{"formula": "SrCaRh2In4", "sg": "Amm2", "xc": "DFT (r2SCAN)", "modulus of the calcium nuclear quadrupole coupling e²Qq/h [MHz]": 2.93, "position of the highest-frequency peak in the calcium NQR spectrum [MHz]": 0.579}